Computed values

[SevenNet-l3i5 (machine-learned potential)] tetragonal AgLiHgSiS4 (space group I-4): formation enthalpy = -0.59 eV/atom
[LDA] orthorhombic LaBiAl2O6 (space group Imm2), -1.5% uniaxial deformation along [100]: atomic volume = 10.5 Å3/atom
[HSE] MnFe2Si (space group Fm-3m), +1.6% biaxial strain in the (110) plane: theoretical bandgap = 0.00 eV
[r²SCAN] tetragonal NbCu (space group P4/mmm), using the NbPt cell parameters: ρ_0λ within the basal plane = 5.051 10⁻¹⁶ Ω m², product of resistivity and electron mean free path along the c direction = 11.74 10⁻¹⁶ Ω m²
[GGA-PBEsol] W4C3 (space group I4/mmm): bulk modulus = 366 GPa
[HSE] orthorhombic BeHF (space group I2_12_12_1): theoretical bandgap = 7.84 eV
[GGA-PBEsol] SiSn (space group R-3m) (remark: without LO-TO splitting): highest optical phonon frequency at Γ = 441 cm⁻¹
[rVV10] ScTi3N4 (space group Cmmm): atomic volume = 10.2 Å3/atom
[MACE-MPA-0 (machine-learned potential)] orthorhombic NiSi2P3 (space group Imm2), uniaxial ε_[100] = +3%, ε_⊥ = 0 (remark: without LO-TO splitting): highest optical phonon frequency at Γ = 369 cm⁻¹
[HSE] orthorhombic HfWAu8 (space group Cmmm): formation enthalpy = 0.00 eV/atom
[GGA-PBEsol] monoclinic Y3ZrTi2N6 (space group C2/m): bulk modulus = 220 GPa
[HSEsol] CaRhNiSi2 (space group I-4m2), +2.4% uniaxial strain along [110]: average DOS within approximately ±0.2 eV of the Fermi level = 0.443 states/eV per atom, total energy per atom referenced to zero strain = 3.034 meV per atom, uniaxial stress (+ tensile, − compressive) = 2.203 GPa
[r²SCAN] rhombohedral Zr6CSb (space group R-3): electron-phonon resistivity at 300 K = 63.3 μΩ cm
[MS-PBEl] trigonal CoNiCuAl3 (space group P3m1), biaxially strained by -1.6% in the (11-20) plane: average DOS within approximately ±0.2 eV of the Fermi level = 0.410 states/eV per atom
[MS-B86bl] CuAgZnGeS4 (space group I-4): formation enthalpy = -0.30 eV/atom
[GGA-PBEsol] Pb3Hg2Se3Te2 (space group Cm), on the lattice of Cd3Hg2Se3Te2: average nearest-neighbor distance = 2.755 angstrom, ⟨d⟩ from the Pb site to its 4 NNs = 2.982 angstrom